Simulation summary

Si(100)-p(2×2) (clean, buckled dimers), surface Si atom (bonded to 3 Si, and to Ta of the adsorbate; 0.2 Å below the adsorbate-free surface's top heavy atom) beside reacted Ta(NMe2)5 (split into C6H18N3Ta (on Si) and 2 × C2H6N (on Si)), θ = 0.85 nm⁻²; r2SCAN+rVV10 (remark: other products may be lower); shortest bond length Si-Si 2.37 Å; longest bond length Si-Si 2.45 Å; bond length Si-Ta (to the adsorbate) 2.65 Å